Calculated properties

1. Cd3STe2 (P1), I substituting for Te (site 1 of 4), 1 in 8: r2SCAN lattice parameter a 4.513 Å, cell length b 7.764 Å, c-axis length 12.01 Å, avg. dopant–NN distance (4 neighbors) 3.092 Å, volume change per atom 2.182 %
2. beta-zirconium(IV) molybdate, point defect Ta_Mo, 1 in 8: r2SCAN net μ_spin per cell 1 Bohr magnetons, largest local spin magnetic moment μ_spin 0.702 Bohr magnetons